Computed values

A neutral O vacancy (next to 1 Cd, 1 Mg and 2 Zn) in Mg2CdZnO4 in Pm (32-atom cell, from the pure elements) was studied in MACE-MPA-0 (machine-learned potential), where its E$_{f}$ equals 3.87 eV.